Calculated properties

When a silicon–vacancy defect pair (Si_Ga–V_Ga) in gallium monoarsenide (charge 0, spin 1, about C1 symmetry, nucleus: As with 4 Ga at 2.45 to 2.48 Å, 4.02 Å from the atom with the most spin) is calculated with DFT-HSE06 (remark: the ground state is unsure), the eQV_zz/h at the ⁷⁵As nucleus is 15.3 MHz, the EFG asymmetry parameter η is 0.48, the N↑ − N↓ in the atom's Voronoi cell is 0.046 electrons, the spin-up minus spin-down s occupation in the atom's PAW sphere is 0.002 electrons and the Np↑ − Np↓ in the atom's PAW sphere is 0.026 electrons.